Simulation summary

Task: estimate the PET-OMat-S (machine-learned potential) result for CaBeSbH in P3m1, no. 156.
Answer: volume 17.4 Å³ per atom

Task: estimate the HSE06 hybrid DFT result for Co<sub>2</sub>AlSi<sub>2</sub> in P-3m1, no. 164.
Answer: volume 11.9 Å³ per atom

Q: What does LAK give for CaRh<sub>2</sub>GaSi in I4mm, no. 107?
A: The volume is 18.0 Å³ per atom.

Task: estimate the DFT (PBEsol) result for V<sub>2</sub>MoAu in P4/nmm, no. 129.
Answer: volume 14.5 Å³ per atom